crystal; space group; theory; result
monoclinic ordered CuGeAs0.5P1.5; C2, No. 5; r2SCAN; "partial DOS of Cu 3d states at EF per eV and Cu atom 0.40; partial DOS of Ge 4s states at EF per eV and Ge atom 0.021; partial DOS of Ge 4p states at EF per eV and Ge atom 0.13; partial DOS of As 4s states at EF per eV and As atom 0.033; partial DOS of As 4p states at EF per eV and As atom 0.80; partial DOS of P 3p states at EF per eV and P atom 0.60"
trigonal SrInIrO6; P-31c, No. 163; r2SCAN; "partial DOS of Sr 4d states at EF per eV and Sr atom 0.061; partial DOS of In 5s states at EF per eV and In atom 0.016; partial DOS of In 5p states at EF per eV and In atom 0.047; partial DOS of Ir 5d states at EF per eV and Ir atom 1.52; partial DOS of O 2p states at EF per eV and O atom 0.46"
trigonal PdPtAu; P3m1, No. 156; r2SCAN; "partial DOS of Pd 4d states at EF per eV and Pd atom 1.44; partial DOS of Pt 5d states at EF per eV and Pt atom 1.31; partial DOS of Au 5d states at EF per eV and Au atom 0.23"
orthorhombic Sr6Ag2In; Immm, No. 71; r2SCAN; "partial DOS of Sr 4d states at EF per eV and Sr atom 0.62; partial DOS of Ag 4d states at EF per eV and Ag atom 0.027; partial DOS of In 5s states at EF per eV and In atom 0.017; partial DOS of In 5p states at EF per eV and In atom 1.08"
NiRhCu2; P4mm; r2SCAN; "partial DOS of Ni 3d states at EF per eV and Ni atom 0.83; partial DOS of Rh 4d states at EF per eV and Rh atom 0.80; partial DOS of Cu 3d states at EF per eV and Cu atom 0.13"
Dy3SnC; Pm-3m; r2SCAN; "partial DOS of Dy 5d states at EF per eV and Dy atom 0.61; partial DOS of Sn 5s states at EF per eV and Sn atom 0.003; partial DOS of Sn 5p states at EF per eV and Sn atom 0.022; partial DOS of C 2p states at EF per eV and C atom 0.056"
orthorhombic ordered ScGa0.75Al0.25; Pmm2, No. 25; r2SCAN; "partial DOS of Sc 3d states at EF per eV and Sc atom 1.02; partial DOS of Ga 4s states at EF per eV and Ga atom 0.012; partial DOS of Ga 4p states at EF per eV and Ga atom 0.30; partial DOS of Al 3p states at EF per eV and Al atom 0.33"
orthorhombic ZrCrGe; Pnma, No. 62; r2SCAN; "partial DOS of Zr 4d states at EF per eV and Zr atom 0.88; partial DOS of Cr 3d states at EF per eV and Cr atom 0.64; partial DOS of Ge 4s states at EF per eV and Ge atom 0.013; partial DOS of Ge 4p states at EF per eV and Ge atom 0.17"
tetragonal IrCuAu; P4/nmm, No. 129; r2SCAN; "partial DOS of Ir 5d states at EF per eV and Ir atom 0.61; partial DOS of Cu 3d states at EF per eV and Cu atom 0.15; partial DOS of Au 5d states at EF per eV and Au atom 0.071"
CuAg9; Cmmm; r2SCAN; "partial DOS of Cu 3d states at EF per eV and Cu atom 0.081; partial DOS of Ag 4d states at EF per eV and Ag atom 0.041"
hexagonal BaNi2Ga; P63/mmc, No. 194; r2SCAN; "partial DOS of Ba 5d states at EF per eV and Ba atom 0.35; partial DOS of Ni 3d states at EF per eV and Ni atom 0.53; partial DOS of Ga 4s states at EF per eV and Ga atom 0.027; partial DOS of Ga 4p states at EF per eV and Ga atom 0.42"
Cu2Ag3Zn7; P2/m; r2SCAN; "partial DOS of Cu 3d states at EF per eV and Cu atom 0.055; partial DOS of Ag 4d states at EF per eV and Ag atom 0.032; partial DOS of Zn 3d states at EF per eV and Zn atom 0.004"
trigonal V2Mn4Al3; P-3m1, No. 164; r2SCAN; "partial DOS of V 3d states at EF per eV and V atom 0.46; partial DOS of Mn 3d states at EF per eV and Mn atom 0.42; partial DOS of Al 3p states at EF per eV and Al atom 0.27"
rhombohedral Ti3TaFe8; R3m, No. 160; r2SCAN; "partial DOS of Ti 3d states at EF per eV and Ti atom 0.63; partial DOS of Ta 5d states at EF per eV and Ta atom 0.66; partial DOS of Fe 3d states at EF per eV and Fe atom 0.44"
monoclinic Sc8AgTe3; Pm, No. 6; r2SCAN; "partial DOS of Sc 3d states at EF per eV and Sc atom 1.14; partial DOS of Ag 4d states at EF per eV and Ag atom 0.083; partial DOS of Te 5s states at EF per eV and Te atom 0.008; partial DOS of Te 5p states at EF per eV and Te atom 0.048"
EuAuP; P63/mmc; r2SCAN; "partial DOS of Eu 5d states at EF per eV and Eu atom 0.19; partial DOS of Eu 4f states at EF per eV and Eu atom 0.34; partial DOS of Au 5d states at EF per eV and Au atom 0.027; partial DOS of P 3p states at EF per eV and P atom 0.070"
cubic CaMgAgZn; F-43m, No. 216; r2SCAN; "partial DOS of Ca 3d states at EF per eV and Ca atom 0.79; partial DOS of Ag 4d states at EF per eV and Ag atom 0.033; partial DOS of Zn 3d states at EF per eV and Zn atom 0.004"
La2Ru3Si; R-3m; r2SCAN; "partial DOS of La 5d states at EF per eV and La atom 0.18; partial DOS of La 4f states at EF per eV and La atom 0.067; partial DOS of Ru 4d states at EF per eV and Ru atom 1.02; partial DOS of Si 3p states at EF per eV and Si atom 0.20"
tetragonal Ta2Nb3In; P4/mmm, No. 123; r2SCAN; "partial DOS of Ta 5d states at EF per eV and Ta atom 0.75; partial DOS of Nb 4d states at EF per eV and Nb atom 0.72; partial DOS of In 5s states at EF per eV and In atom 0.043; partial DOS of In 5p states at EF per eV and In atom 0.34"
monoclinic La2PtGe2; C2/m, No. 12; r2SCAN; "partial DOS of La 5d states at EF per eV and La atom 0.56; partial DOS of La 4f states at EF per eV and La atom 0.055; partial DOS of Pt 5d states at EF per eV and Pt atom 0.14; partial DOS of Ge 4s states at EF per eV and Ge atom 0.015; partial DOS of Ge 4p states at EF per eV and Ge atom 0.16"
MgMn2FeC; P4/mmm; r2SCAN; "partial DOS of Mn 3d states at EF per eV and Mn atom 0.49; partial DOS of Fe 3d states at EF per eV and Fe atom 0.89; partial DOS of C 2p states at EF per eV and C atom 0.13"
Sr2Pt2In; C2/c; r2SCAN; "partial DOS of Sr 4d states at EF per eV and Sr atom 0.25; partial DOS of Pt 5d states at EF per eV and Pt atom 0.16; partial DOS of In 5s states at EF per eV and In atom 0.030; partial DOS of In 5p states at EF per eV and In atom 0.65"
cubic Sm3Rh4Sn13; Pm-3n, No. 223; r2SCAN; "partial DOS of Sm 5d states at EF per eV and Sm atom 0.40; partial DOS of Rh 4d states at EF per eV and Rh atom 0.21; partial DOS of Sn 5s states at EF per eV and Sn atom 0.042; partial DOS of Sn 5p states at EF per eV and Sn atom 0.26"
rhombohedral BiInSe2; R-3m, No. 166; r2SCAN+rVV10; "partial DOS of Bi 6s states at EF per eV and Bi atom 0.002; partial DOS of Bi 6p states at EF per eV and Bi atom 0.024; partial DOS of In 5s states at EF per eV and In atom 0.024; partial DOS of In 5p states at EF per eV and In atom 0.011; partial DOS of Se 4p states at EF per eV and Se atom 0.018"
Mn2TeSe2; Immm; r2SCAN; "partial DOS of Mn 3d states at EF per eV and Mn atom 0.14; partial DOS of Te 5s states at EF per eV and Te atom 0.008; partial DOS of Te 5p states at EF per eV and Te atom 0.71; partial DOS of Se 4p states at EF per eV and Se atom 0.43"
monoclinic Sr2InZrO6; P21/c, No. 14; r2SCAN; "partial DOS of Sr 4d states at EF per eV and Sr atom 0.049; partial DOS of In 5s states at EF per eV and In atom 0.004; partial DOS of In 5p states at EF per eV and In atom 0.011; partial DOS of Zr 4d states at EF per eV and Zr atom 0.031; partial DOS of O 2p states at EF per eV and O atom 1.04"
monoclinic Au6ZnGa2; C2/m, No. 12; r2SCAN; "partial DOS of Au 5d states at EF per eV and Au atom 0.070; partial DOS of Zn 3d states at EF per eV and Zn atom 0.005; partial DOS of Ga 4s states at EF per eV and Ga atom 0.12; partial DOS of Ga 4p states at EF per eV and Ga atom 0.36"
monoclinic NiFeSe4; C2/m, No. 12; r2SCAN+rVV10; "partial DOS of Ni 3d states at EF per eV and Ni atom 0.22; partial DOS of Fe 3d states at EF per eV and Fe atom 1.32; partial DOS of Se 4p states at EF per eV and Se atom 0.29"
double perovskite Ba2CaOsO6; -; r2SCAN; "partial DOS of Ba 5d states at EF per eV and Ba atom 0.11; partial DOS of Ca 3d states at EF per eV and Ca atom 0.043; partial DOS of Os 5d states at EF per eV and Os atom 2.34; partial DOS of O 2p states at EF per eV and O atom 0.41"
orthorhombic Nb3MnRu4; Pmmm, No. 47; r2SCAN; "partial DOS of Nb 4d states at EF per eV and Nb atom 0.56; partial DOS of Mn 3d states at EF per eV and Mn atom 0.17; partial DOS of Ru 4d states at EF per eV and Ru atom 0.40"
NiInO3; Pnma; r2SCAN+U; "partial DOS of Ni 3d states at EF per eV and Ni atom 0.19; partial DOS of In 5s states at EF per eV and In atom 0.001; partial DOS of In 5p states at EF per eV and In atom 0.006; partial DOS of O 2p states at EF per eV and O atom 0.15"
monoclinic Ni3Cu2Ga2; C2/m, No. 12; r2SCAN; "partial DOS of Ni 3d states at EF per eV and Ni atom 0.70; partial DOS of Cu 3d states at EF per eV and Cu atom 0.10; partial DOS of Ga 4s states at EF per eV and Ga atom 0.078; partial DOS of Ga 4p states at EF per eV and Ga atom 0.29"